| Formula | Symmetry | System | Functional | Result |
|---|---|---|---|---|
| SeF6 | R-3 | - | r2SCAN+rVV10 | bulk modulus 13 GPa |
| Ca₂Sn₆Zn₃ | Cmcm, No. 63 | (130) face | DFT-r2SCAN | specific surface energy 0.67 J m⁻² |